* ordered Si1.5Ge1.5N4 (Pm, no. 6), +1% biaxial strain in the (001) plane: CHGNet 0.3.0 (machine-learned potential) strain energy 1.825 meV/atom, mean in-plane stress σ_∥ (positive = tensile) 2.504 GPa
* Li2ZrWO6 (R3, no. 146), -1% biaxial strain in the (0001) plane: MACE-MPA-0 (machine-learned potential) strain energy 1.520 meV/atom, mean in-plane stress σ_∥ (positive = tensile) -2.163 GPa
* GeSc2SeTe3 (Imm2, no. 44), -1.6% uniaxial strain along [010]: PBEsol strain energy 3.385 meV/atom, uniaxial normal stress (compression negative) -2.421 GPa
* tantalum pentoxide (Cmmm, no. 65), -1.5% uniaxial strain along [001]: RPBE strain energy 7.445 meV/atom, uniaxial normal stress (compression negative) -11.05 GPa